1. Al2In2P3As (Amm2), neutral In on the Al site (next to 4 P), 32-site supercell, all Δμ = 0 relative to the elemental phases: DFT-PBE defect formation energy 0.67 eV
2. Ir3CaSrO8 (R3m): LAK (remark: doubtful: it includes the strain energy of another functional's geometry) energy of formation -1.68 eV per atom
3. Al3In3SbP2As3 (P31m): DFT-PBEsol (remark: doubtful) static permittivity 13.7
4. GeSi15 (Cm), neutral Si vacancy (site 3 of 15), 48 atoms/cell: DFT-r2SCAN mean outward shift of the defect site's first shell of neighbours -0.015 Å, largest shift of a host atom 0.278 Å
5. SnGe (P-6m2), (0001) surface plane, d_slab = 14.1 Å, hydrogen termination: DFT (LDA) work function 4.44 eV
6. RhThSi3 (I4mm), substitutional Zn on the Si site (4-fold site), 1/15 substitution: PET-MAD-S 1.6 (machine-learned potential) substitution energy 0.07 eV
7. GaAlAs2 (Cm), (010) surface plane, 6.0 Å slab: DFT (LDA) mean distance to the nearest neighbour 2.419 Å, distance between the film's outermost nuclei 4.414 Å, shortest distance between two atoms 2.394 Å
8. RuNiGe2 (P21), (001) surface, 9.5 Å film: DFT-PBEsol surface energy 2.15 J/m²
9. WTa (Cmme): DFT-r2SCAN volume 16.9 Å³ per atom
10. Pt2Ni2FeY (Amm2): DFT-r2SCAN net moment 0.69 μB per atom
11. LaC2, (001) film, about 13 Å thick, with B for the outermost C: PBE+D3(BJ) density of states within about 0.2 eV of the Fermi level 0.418 states/eV per atom
12. MoGeSi (I4mm), (110) surface plane, 11.4 Å slab: WC density of states within about 0.2 eV of the Fermi level 0.513 states/eV per atom